First-principles data

crystal; symmetry; system; method; remark; result
monoclinic ZrO2(001) hydroxylated to 7.5 bridged OH groups/nm²; -; "Zr atom (in C9H17N2Zr; bonded to 2 N and 5 C, and to 3 O of the surface) of the adsorbed product of the step O-H* + ZrCp(NMe2)3 → O-Zr(C5H5)(NMe2)2* + HNMe2, surface coverage 0.93 nm⁻²"; r²SCAN on r²SCAN+rVV10 geometries; the product may have lower forms; "Bader charge of Zr (ground state) 2.42 e; Bader charge of Zr (with the core hole, counting its charge) 2.32 e; adsorbate's gain of Bader electrons with the core hole (which overstates the charge transfer) 0.31"
MIM structure with a monoclinic ZrO2(010) dielectric, TiN(001) electrodes and 5.5 × 10¹⁴ cm⁻² of excess O; -; "Zr atom (bonded to 7 O at 2.05 to 2.34 Å; 3.5 Å from the defect's centre; 3.2 Å into the monoclinic ZrO2(010) from the electrode's outer plane) at Y on Zr's site (2.9 Å into the monoclinic ZrO2(010) from the electrode's outer plane) in a stack"; r²SCAN; one small model of the interface; "Bader charge of Zr (ground state) 2.69 e; gain of electrons on the atom with a core hole (in the bands within about 1 eV of the Fermi level) 0.51"
α-cristobalite-type SiO2(101) with a surface fluorine concentration of 4.9 × 10¹⁸ atoms m⁻²; -; "Zr atom (in C9H17N2Zr; bonded to 2 N and 5 C, and to F of the surface) of reacted ZrCp(NMe2)3 (split into C9H17FN2Zr (with F from the slab, with no bond to the surface) and C2H6N (on Si)), surface coverage 0.61 nm⁻²"; r²SCAN on r²SCAN+rVV10 geometries; other products may be lower; "Bader charge of Zr (ground state) 2.35 e; Bader charge of Zr (with the core hole, counting its charge) 2.26 e; adsorbate's gain of Bader electrons with the core hole (which overstates the charge transfer) 0.13"
Ir-Al compound IrAl; Pm-3m, cubic; Zr diffusing by the vacancy mechanism, substituting for Al, as a complex with a vacant Al site; r²SCAN; -; "Bader charge of Zr (at the transition state) 1.76 e; magnetic moment of Zr (at the transition state) 0 μB; relaxation volume (at the transition state) 9.0 Å³; shortest Zr-Ir distance (at the transition state) 2.47 Å"
Ge(100)-2×1 surface saturated with H–Ge–Ge–OH dimers, all oriented the same way within a row; -; "Zr atom (in Cl3Zr; bonded to 3 Cl, and to 2 O of the surface) of the adsorbed product of the step O-H* + ZrCl4 → O-ZrCl3* + HCl, surface coverage 0.78 nm⁻²"; r²SCAN on r²SCAN+rVV10 geometries; "the product may have lower forms; less sure, as electrons probably drifted into a level that the hole pulls down"; "Bader charge of Zr (with the core hole, counting its charge) 2.39 e; adsorbate's gain of Bader electrons with the core hole (which overstates the charge transfer) 0.49"
bixbyite Sc2O3; -; Al-Zr pair (Al_{Sc}–Zr_{Sc}), charge -1, on the Sc site with 6 O at 2.12 Å and the Sc site with 6 O at 2.08 to 2.16 Å, atom: Zr with 6 O at 2.06 to 2.35 Å, part of the defect; r²SCAN; -; Bader charge of Zr (ground state) 1.98 e